First-principles data

CoAgCu2 [C2/m], +3% (001) biaxial strain by DFT-LDA → N(E) within ~0.2 eV of E_F 1.052 states/eV per atom, ⟨v_F⟩ 2.527 10⁵ m/s, spin polarization around the Fermi energy -68.81 %, largest local magnetic moment (spin contribution) 1.541 μB
SiGa [I-4m2], at the lattice parameters of SiSn by r²SCAN+rVV10 → N(E) within ~0.2 eV of E_F 0.518 states/eV per atom, ⟨v_F⟩ 9.871 10⁵ m/s
Li4Rh2HgSi [R3m] by DFT-LDA → N(E) within ~0.2 eV of E_F 0.383 states/eV per atom
Ni4AgCuSn2 [R-3m] by LDA (VWN) → N(E) within ~0.2 eV of E_F 0.521 states/eV per atom
PtReS4 [P2/m], P = 4 GPa by GGA-PBE → N(E) within ~0.2 eV of E_F 0.523 states/eV per atom
hcp elemental rhodium, P = 6 GPa by DFT-LDA → N(E) within ~0.2 eV of E_F 1.513 states/eV per atom, ⟨v_F⟩ 4.131 10⁵ m/s
Co3Ni2 [C2/m] by GGA-PBEsol → N(E) within ~0.2 eV of E_F 0.983 states/eV per atom, spin polarization around the Fermi energy -67.93 %, largest local magnetic moment (spin contribution) 1.644 μB
SnBiBr [P3m1], at 1 GPa by PBE+D3(BJ) → N(E) within ~0.2 eV of E_F 0.374 states/eV per atom, ⟨v_F⟩ 8.931 10⁵ m/s